Zn$_2$SnCdTe$_4$ in I$\bar{4}$, +0.75% uniaxial strain along [001]; PBEsol+D3(BJ); average volume per atom 33.2 Å³/atom